Simulation summary

According to B3LYP, SnF4 (I4/mmm) has a calculated largest gap near EF of 5.822 eV and a calculated energy gap between occupied and unoccupied states of 5.822 eV.